Crystal & Symmetry & System & Theory & Remark & Result \\
\hline
IGZO & P2/m & (Li_{Zn}–Sn_{Ga}) defect complex, cation-ordered cell, M = 1 μB at charge +1, M = 0 μB at charge 0 & HSE & such values missed their lab check & effective harmonic phonon energy of the q = +1 potential energy curve in the +1/0 configuration coordinate diagram 27 meV; ΔE_rel at q = 0, initial geometry q = +1 1.20 eV; Huang–Rhys factor S for relaxation in charge state 0 from the geometry of charge state +1 33; effective harmonic phonon energy of the q = 0 potential energy curve in the +1/0 configuration coordinate diagram 32 meV; FWHM at 0 K of the luminescence from electron capture by a centre of charge +1 0.52 eV \\
baddeleyite-type hafnium dioxide & - & (Ba_{Hf}–H_{i}) defect complex, N↑ − N↓ equivalent to 1 μB at q = 0 and 0 μB at q = -1, higher-lying local minimum at q = -1 & r²SCAN & one charge is never the lowest (negative U); such values missed their lab check & effective harmonic phonon energy of the q = 0 potential energy curve in the 0/-1 configuration coordinate diagram 17 meV; ΔE_rel at q = -1, initial geometry q = 0 1.45 eV; Huang–Rhys factor S for relaxation in charge state -1 from the geometry of charge state 0 60; effective harmonic phonon energy of the q = -1 potential energy curve in the 0/-1 configuration coordinate diagram 21 meV; FWHM at 0 K of the luminescence from electron capture by a centre of charge 0 0.52 eV \\
bixbyite indium sesquioxide & Ia-3 & (Mg_{In}–Vac_{O}) defect complex, In site surrounded by 6 O atoms averaging 2.19 Å away, m_tot(q = +2) = 1 μB, m_tot(q = +1) = 0 μB, q = +1 not in its ground-state configuration & HSE & such values missed their lab check & effective harmonic phonon energy of the q = +2 potential energy curve in the +2/+1 configuration coordinate diagram 28 meV; ΔE_rel at q = +1, initial geometry q = +2 1.40 eV; Huang–Rhys factor S for relaxation in charge state +1 from the geometry of charge state +2 33; effective harmonic phonon energy of the q = +1 potential energy curve in the +2/+1 configuration coordinate diagram 39 meV; FWHM at 0 K of the luminescence from electron capture by a centre of charge +2 0.58 eV \\